Computed values

substrate-free 1L 2H-MoS₂ containing an intralayer H interstitial | r²SCAN+rVV10 (remark: the same atoms are lower as another defect; not checked against measurements) | formation enthalpy of the neutral defect with respect to H₂(g): 1.76 eV